Calculated properties

* Sr<sub>2</sub>Pt<sub>2</sub>SbAs<sub>3</sub> (#38): BEEF-vdW (remark: doubtful: it includes the strain energy of another functional's geometry) E<sub>mix</sub> (ref. SrPtAs<sub>2</sub> and SrPtSb<sub>2</sub>, both Cmcm) 15.52 meV/atom